Calculated properties

With revPBE, we obtain for a sheet of ZrSnS2Te2 a calculated band-gap energy of 0.00 eV. Calculations on bismuth at the selenium position (next to 1 Sn and 2 Ti) in a sheet of TiSnSe<sub>4</sub> (with 4.17% bismuth) with DFT-PBEsol yield an electronic density of states near the Fermi level (within about 0.4 eV) of 0.280 states/eV per atom. With RPBE, we obtain for a neutral vacancy on the silicon sublattice (site 5 of 5) in ordered Sn<sub>0.375</sub>Si<sub>0.625</sub> (R3m, No. 160) (32-atom cell, Si-rich growth conditions) (remark: doubtful: it includes the strain energy of another functional's geometry) a formation energy of 1.12 eV. With rev-vdW-DF2, we obtain for MgCdHf2Re4Fe4 (P1) a magnetic moment of 0.32 μB/atom. Calculations on Li<sub>3</sub>PS<sub>2</sub>Se<sub>2</sub> (C2, No. 5) with DFT-r2SCAN yield a calculated largest energy gap near the Fermi level of 2.676 eV and a calculated energy gap between occupied and unoccupied states of 2.676 eV. Calculations on Mg<sub>14</sub>AgSb (P-6m2, No. 187) with DFT-r2SCAN yield an electronic density of states near the Fermi level (within about 0.4 eV) of 0.373 states/eV per atom. With DFT-PBEsol, we obtain for neutral carbon on the nitrogen site (site 1 of 6) in ordered Hf<sub>3</sub>Zr<sub>0.5</sub>Ti<sub>0.5</sub>CN<sub>3</sub> (Pm, No. 6) (supercell of 32 atoms) an electronic density of states near the Fermi level (within about 0.4 eV) of 0.294 states/eV per atom. With vdW-DF-C09, we obtain for a neutral vacancy on the aluminum sublattice (site 3 of 6) in Al<sub>6</sub>P<sub>5</sub>As (P3m1, No. 156) (supercell of 48 atoms) (remark: doubtful: the moment doesn't fit the electron count, so bands are partly filled on this k-mesh) a calculated largest energy gap near the Fermi level of 0.560 eV and a calculated energy gap between occupied and unoccupied states of 0.000 eV. Calculations on SnPtS3Se (P3m1) (under -0.8% of biaxial strain in the (0001) plane (on the ordered crystal's own axes)) with r²SCAN0 yield a calculated largest energy gap near the Fermi level of 2.193 eV and a calculated energy gap between occupied and unoccupied states of 2.193 eV. In the lab, Sn3N4 (γ, spinel, Fd-3m) shows a band gap of 1.55 eV. With DFT-PBE, we obtain for tin nitride (I4<sub>1</sub>/amd, No. 141) a calculated largest energy gap near the Fermi level of 0.213 eV and a calculated energy gap between occupied and unoccupied states of 0.213 eV. Calculations on a sheet of WCrO6 (P4/n) (2 layers) with DFT-HSE06 (remark: doubtful) yield a calculated lowest direct bandgap of 0.789 eV. With DFT-PBEsol, we obtain for MnPdNiAl (P4mm, No. 99) a magnetic moment of 1.06 μB/atom. With DFT-PBEsol, we obtain for the (100) surface plane of ordered Sn<sub>0.5</sub>Si<sub>0.5</sub>O<sub>2</sub> (P-42<sub>1</sub>m, No. 113) (8.9 Å thick film) an average nearest-neighbor distance ⟨d<sub>NN</sub>⟩ of 1.797 Å, a film thickness measured between the outermost atomic centers of 8.774 Å and a shortest interatomic distance d<sub>min</sub> of 1.683 Å. Calculations on a (010)-oriented film of TaW (~9 Å thick ({110} of the parent cubic lattice), outermost Ta replaced by Ti) with DFT-PBEsol yield an electronic density of states near the Fermi level (within about 0.2 eV) of 1.284 states/eV per atom. Calculations on the (010) surface plane of Ga<sub>2</sub>GeSiO<sub>7</sub> (Cm, No. 8) (12.4 Å thick film) with DFT-PBEsol yield an E<sub>surf</sub> of 1.03 J m-2. Calculations on the (001) surface of rock-salt HfN (Fm-3m) (6.8 Å film) with revPBE yield an electronic density of states near the Fermi level (within about 0.2 eV) of 0.252 states/eV per atom.